DFT results

Crystal; Symmetry; System; Functional; Result
MoP; Pnma; -; DFT-LDA; density of electronic states g(E) within roughly 0.2 eV on either side of the Fermi level 0.502 states/eV per atom
rock-salt zirconium nitride; Fm-3m; uniaxial [110] strain of -2.4%, laterally clamped; DFT-LDA; "density of electronic states g(E) within roughly 0.2 eV on either side of the Fermi level 0.314 states/eV per atom; average Fermi velocity 10.46 10⁵ m/s"